Ta (Im-3m), randomly placed interstitial O atoms, 6.0 per 100 lattice sites, atoms at rest, averaged over directions; r²SCAN + Kubo-Greenwood on PBEsol geometries (remark: not checked against measurements); residual (zero-temperature) resistivity 29.8 micro-ohm cm; residual electrical resistivity normalized by defect concentration 5.0 μΩ cm per % of sites
zinc-blende InP (F-43m), gold on the indium site (Au<sub>In</sub>); HSE06 hybrid DFT; d<sub>NN</sub>(Au–P) at q = 0 2.42 Å; distance of the Au atom from the lattice site, charge 0 0.11 Å; d<sub>NN</sub>(Au–P) at q = -1 2.44 Å; distance of the Au atom from the lattice site, charge -1 0.04 Å; d<sub>NN</sub>(Au–P) at q = -2 2.43 Å; distance of the Au atom from the lattice site, charge -2 0.01 Å